Simulation summary

With r²SCAN, we obtain for sodium replacing tantalum (Na_Ta) in orthorhombic tantalum(V) nitride (on the 4c site with 6 N neighbours at a mean 2.08 Å) a minimum Na–N interatomic distance in charge state 0 of 2.19 Å and a magnitude of the Na displacement from its lattice site for defect charge 0 of 0.11 Å.

Calculations on interstitial Na in Al7BN8 [Cm] (an ordered alloy) with HSE06 yield a minimum Na–N interatomic distance in charge state +1 of 2.01 Å and a minimum Na–B interatomic distance in charge state 0 of 2.00 Å.